gas-phase dissociative ionization e⁻ + TaCl4(OPh) → TaCl4⁺ + OPh + 2 e⁻ | B2GP-PLYP-D3(BJ)//ωB97X-D3(BJ) (remark: not checked against measurements; spin-contaminated) | 0 K thermochemical limit for the reaction 10.71 eV